Simulation summary

Q: What does DFT (r2SCAN) give for Cl_Se in TiSn3S6Se2 (#166) (1 out of 4)?
A: The a-axis lattice constant is 7.524 Å, the c is 17.50 Å, the average distance from the impurity site to the 3 nearest atoms is 2.775 Å and the relative change in mean atomic volume is 0.064 %.